Simulation summary

compound, space group, system, method, remark, result
Zr (single atom) / free-standing pristine 1L 1T-ZrS2, -, -, HSE06+rVV10 on r2SCAN+rVV10 geometries, the same calculation in r2SCAN+rVV10 missed its lab check; may not be converged, "E_ads at the most favorable site, referenced to the isolated atom, positive for binding 5.57 eV; energy at the penetration transition state, referenced to the free atom -3.05 eV"
oxidative addition reaction Mo(CO)5 + HCl → MoHCl(CO)5 in the gas phase, -, -, PW6B95-D3(BJ)//ωB97X-D3(BJ), the same calculation in ωB97M-V missed its lab check on transition metals' reaction enthalpies, ΔH_rxn at 298 K -60.5 kJ/mol
"H2O impurity (one molecule, intact or as two OH) in amorphous 3:2:1 In-Ga-Zn oxide", -, "at a site beside a void where it rests at charge 0 as two hydroxyls, with O bonded to Ga at 1.85 Å, In at 2.07 Å, and O bonded to Ga at 1.98 Å, In at 2.22 Å, In at 2.53 Å, Fermi level at the conduction band minimum, against water vapour", DFT (r2SCAN), "a learned potential made the glass; not checked against measurements, and a related check on crystals missed; without dispersion; one site in one model", E_f (q = 0) -0.81 eV
Si(110) covered with hydrogen except at the reacting site, -, "band of the umbrella of SiH3 bonded to Si (one mode per cell) at the reacting site after the step Si2H6(g) → Si2H5* + H* (at two bonded surface atoms (bare Si and bare Si)), 1.3 nm² per periodic cell", r2SCAN+rVV10, the product may have lower forms, vibrational frequency in the harmonic approximation 866 cm⁻¹; harmonic frequency of the deuterated isotopologue (D replacing H) 640 cm⁻¹
amorphous Si3N4 with 4.3 NH2 and 4.3 NH per nm², -, "bis(ethylcyclopentadienyl)ruthenium adsorbed on a full inhibitor layer of acetylacetone (enol) (bound by Hacac + NH2* → C5H7O2* + NH3; 3.4 per nm²), less one molecule per cell,, 1.16 nm² cell", transition-state theory on rev-vdW-DF2//r2SCAN+rVV10, not checked against measurements; one patch of a glass that a learned potential made; the slab has a lower form; with estimated vibrations, activation energy of non-dissociative desorption at 250 °C (Arrhenius) 0.64 eV; log10 of the rate constant for non-dissociative desorption in s⁻¹ at 150 °C 10.6; log10 of the rate constant for non-dissociative desorption in s⁻¹ at 250 °C 12.1; log10 of the rate constant for non-dissociative desorption in s⁻¹ at 350 °C 13.0
the gas-phase reaction SiMe(OMe)3 + NH3 → SiMe(NH2)(OMe)2 + MeOH, -, -, ωB97M(2)//PBE0-D3(BJ), not checked against measurements, enthalpy of reaction at 298 K 48.7 kJ/mol
a single W adatom on Ta(110) under 1.5% of biaxial compression, -, -, transition-state theory on r2SCAN+rVV10, not checked against measurements, per-path rate constant for hopping in the lowest-barrier direction at 25 °C 0.92 s⁻¹; per-path rate constant for hopping in the lowest-barrier direction at 100 °C 280 s⁻¹; per-path rate constant for hopping in the lowest-barrier direction at 250 °C 190000 s⁻¹; per-path rate constant for hopping in the lowest-barrier direction at 400 °C 7.2e+06 s⁻¹
ZrTi2Ga4, "I4/mmm, No. 139", r²SCAN geometry, r2SCAN + spin-orbit coupling, -, G/A (ballistic) across (001) 0.742 ×10¹⁵ S/m²; G/A (ballistic) across (100) 0.469 ×10¹⁵ S/m²; G/A (ballistic) across (110) 0.444 ×10¹⁵ S/m²; G/A (ballistic) across (101) 0.627 ×10¹⁵ S/m²; G/A (ballistic) across (111) 0.585 ×10¹⁵ S/m²